amorphous InGaZnO4 with 6.9 OH per nm², loss peak (mostly the O-H stretch of hydrogen-bonded OH bonded to two Zn) in the infrared difference spectrum (after less before, reacting groups only, field normal to the surface, 20 cm-1 line width) of the step O-AlCl2* + H2O → O-AlCl(OH)* + HCl (earlier: AlCl3 monomer binds at O-H and loses Cl as HCl), 1.2 nm² cell
functional: r2SCAN+rVV10
remark: such values missed their lab check in r2SCAN+rVV10; one small patch, and a learned potential made the glass; noisy force constants; the product may have lower forms
harm. freq.: 3651 cm-1

amorphous SiO$_{2}$ surface with 4.1 OH groups per nm², band of the symmetric C-H stretch of CH3 bonded to C (mixed with the symmetric C-H stretch of CH2 bonded to two C; one mode per cell) at the reacting site before the step O-H* + O-Si(nPr)Cl2* → (O)2Si(nPr)Cl* + HCl (earlier: Si(nPr)Cl3 binds at O-H and loses Cl as HCl), cell area 1.5 nm²
functional: r2SCAN+rVV10
remark: such values missed their lab check in r2SCAN+rVV10; one small patch, and a learned potential made the glass
harm. freq.: 3020 cm-1
anharmonic frequency (Morse estimate): 2893 cm-1
harmonic vibrational frequency upon H-to-D isotopic substitution: 2169 cm-1